DFT results

amorphous InGaZnO4, O vacancy (charge +1; the missing O was bonded to 2 In, 1 Ga and 1 Zn; nearest metals In at 2.0 Å, Zn at 2.2 Å, Ga at 2.3 Å, In at 2.8 Å and Zn at 3.2 Å) by DFT-HSE06 (remark: not checked against measurements; a learned potential made the glass; it may ionize in a larger cell) → energy measured from the midpoint of the two neighbouring charge states' energies (never thermodynamically stable if positive) 0.63 eV
amorphous Ga-Zn mixed oxide with a molar Ga-to-Zn ratio of 1:1, O vacancy (charge +1; the missing O was bonded to 2 Ga and 1 Zn; nearest metals Ga at 1.5 Å, Ga at 2.0 Å, Zn at 2.1 Å, Ga at 3.3 Å and Ga at 3.4 Å) by DFT-HSE06 (remark: not checked against measurements; a learned potential made the glass) → energy measured from the midpoint of the two neighbouring charge states' energies (never thermodynamically stable if positive) 0.17 eV
amorphous Ga-Zn mixed oxide with a molar Ga-to-Zn ratio of 1:5, O vacancy holding one H (charge 0; as H on metal; the missing O was bonded to 1 Ga and 3 Zn; nearest metals Ga at 1.7 Å, Zn at 2.2 Å, Zn at 2.3 Å, Zn at 2.7 Å and Zn at 3.3 Å) by DFT-HSE06 (remark: not checked against measurements; a learned potential made the glass; it may ionize in a larger cell) → energy measured from the midpoint of the two neighbouring charge states' energies (never thermodynamically stable if positive) 0.81 eV
amorphous In-Zn oxide (In:Zn = 1:1), O vacancy holding two H (charge +1; as two H on metals; the missing O was bonded to 2 In and 1 Zn; nearest metals Zn at 1.8 Å, In at 2.1 Å, In at 2.2 Å, In at 3.2 Å and In at 3.4 Å) by DFT-HSE06 (remark: not checked against measurements; a learned potential made the glass; the structure isn't a minimum in HSE06) → energy measured from the midpoint of the two neighbouring charge states' energies (never thermodynamically stable if positive) 2.46 eV
amorphous Ga-Zn oxide (Ga:Zn = 5:1), O vacancy (charge +1; the missing O was bonded to 3 Ga; nearest metals Ga at 1.8 Å, Ga at 2.1 Å, Ga at 2.6 Å, Ga at 3.1 Å and Ga at 3.1 Å) by DFT-HSE06 (remark: not checked against measurements; a learned potential made the glass) → energy measured from the midpoint of the two neighbouring charge states' energies (never thermodynamically stable if positive) 0.79 eV
amorphous Ga2O3, O vacancy (charge +1; the missing O was bonded to 3 Ga; nearest metals Ga at 1.7 Å, Ga at 2.0 Å, Ga at 2.3 Å, Ga at 3.1 Å and Ga at 3.2 Å) by DFT-HSE06 (remark: not checked against measurements; a learned potential made the glass) → energy measured from the midpoint of the two neighbouring charge states' energies (never thermodynamically stable if positive) 1.03 eV
amorphous In-Ga-Zn oxide (In:Ga:Zn = 1:3:2), O vacancy holding one H (charge 0; as H on metal; the missing O was bonded to 3 Ga; nearest metals Ga at 1.8 Å, Ga at 1.8 Å, Ga at 2.0 Å, Ga at 3.5 Å and Zn at 3.5 Å) by DFT-HSE06 (remark: not checked against measurements; a learned potential made the glass; it may ionize in a larger cell) → energy measured from the midpoint of the two neighbouring charge states' energies (never thermodynamically stable if positive) 0.67 eV
In-Ga-Zn oxide (amorphous, 3:1:1 metal atomic ratio), O vacancy holding one H (charge 0; as H on metal; the missing O was bonded to 3 In; nearest metals In at 2.0 Å, In at 2.1 Å, In at 2.1 Å, Ga at 3.5 Å and In at 3.8 Å) by DFT-HSE06 (remark: not checked against measurements; a learned potential made the glass; it may ionize in a larger cell) → energy measured from the midpoint of the two neighbouring charge states' energies (never thermodynamically stable if positive) 0.18 eV
amorphous In-Ga mixed oxide with a molar In-to-Ga ratio of 1:1, O vacancy (charge +1; the missing O was bonded to 2 In and 1 Ga; nearest metals In at 2.0 Å, Ga at 3.1 Å, In at 3.1 Å, Ga at 3.2 Å and Ga at 3.2 Å) by DFT-HSE06 (remark: not checked against measurements; a learned potential made the glass) → energy measured from the midpoint of the two neighbouring charge states' energies (never thermodynamically stable if positive) 0.21 eV
In-Ga-Zn oxide (amorphous, 2:1:1 metal atomic ratio), O vacancy (charge +1; the missing O was bonded to 1 In, 2 Ga and 1 Zn; nearest metals Ga at 1.8 Å, Ga at 1.9 Å, In at 2.2 Å, Zn at 2.2 Å and In at 3.7 Å) by DFT-HSE06 (remark: not checked against measurements; a learned potential made the glass) → energy measured from the midpoint of the two neighbouring charge states' energies (never thermodynamically stable if positive) 1.62 eV
In-Ga-Zn oxide (amorphous, 4:1:1 metal atomic ratio), O vacancy (charge +1; the missing O was bonded to 1 In, 1 Ga and 2 Zn; nearest metals Ga at 1.7 Å, Zn at 2.3 Å, In at 2.4 Å, Zn at 2.5 Å and Zn at 3.3 Å) by DFT-HSE06 (remark: not checked against measurements; a learned potential made the glass; it may ionize in a larger cell) → energy measured from the midpoint of the two neighbouring charge states' energies (never thermodynamically stable if positive) 0.57 eV
In-Ga-Zn oxide (amorphous, 1:1:2 metal atomic ratio), O vacancy (charge +1; the missing O was bonded to 2 In and 2 Zn; nearest metals Zn at 1.7 Å, In at 2.3 Å, In at 2.8 Å, Zn at 3.1 Å and Ga at 3.1 Å) by DFT-HSE06 (remark: not checked against measurements; a learned potential made the glass; it may ionize in a larger cell) → energy measured from the midpoint of the two neighbouring charge states' energies (never thermodynamically stable if positive) 0.37 eV
In-Ga-Zn oxide (amorphous, 2:3:1 metal atomic ratio), O vacancy (charge +1; the missing O was bonded to 2 In and 1 Ga; nearest metals Ga at 1.8 Å, In at 2.5 Å, In at 2.5 Å, Zn at 2.9 Å and Ga at 3.0 Å) by DFT-HSE06 (remark: not checked against measurements; a learned potential made the glass; it may ionize in a larger cell) → energy measured from the midpoint of the two neighbouring charge states' energies (never thermodynamically stable if positive) 0.56 eV
In-Ga-Zn oxide (amorphous, 1:4:1 metal atomic ratio), O vacancy (charge +1; the missing O was bonded to 3 Ga; nearest metals Ga at 1.8 Å, Ga at 2.0 Å, Ga at 2.2 Å, Zn at 2.9 Å and Ga at 2.9 Å) by DFT-HSE06 (remark: not checked against measurements; a learned potential made the glass; it may ionize in a larger cell) → energy measured from the midpoint of the two neighbouring charge states' energies (never thermodynamically stable if positive) 0.65 eV
In-Ga-Zn oxide (amorphous, 2:1:3 metal atomic ratio), O vacancy (charge +1; the missing O was bonded to 2 In and 2 Zn; nearest metals In at 1.8 Å, Zn at 1.8 Å, Zn at 2.4 Å, In at 2.4 Å and Zn at 3.7 Å) by DFT-HSE06 (remark: not checked against measurements; a learned potential made the glass; it may ionize in a larger cell) → energy measured from the midpoint of the two neighbouring charge states' energies (never thermodynamically stable if positive) 0.65 eV
amorphous Ga-Zn mixed oxide with a molar Ga-to-Zn ratio of 2:1, O vacancy (charge +1; the missing O was bonded to 2 Ga and 1 Zn; nearest metals Ga at 1.4 Å, Ga at 1.8 Å, Zn at 2.6 Å, Ga at 3.5 Å and Zn at 3.6 Å) by DFT-HSE06 (remark: not checked against measurements; a learned potential made the glass) → energy measured from the midpoint of the two neighbouring charge states' energies (never thermodynamically stable if positive) 1.55 eV